Simulation summary

Task: estimate the r2SCAN+rVV10 result for the (310) surface of LiMo4Co5Ge5 [I-4] (no spin).
Answer: surface energy 2.8 J/m2

Task: estimate the DFT-PBEsol result for the (110) surface of L10 PdNi [No. 123].
Answer: surface energy 2.1 J/m2

Task: estimate the DFT-r2SCAN result for the (01-12) surface of Fe3GaAl [R-3m] (remark: perhaps lowered by a distortion).
Answer: surface energy 1.7 J/m2

Task: estimate the r2SCAN+rVV10 result for the (210) surface of sodium bismuth technetium oxide NaBiTc2O6 [No. 31].
Answer: surface energy 1.5 J/m2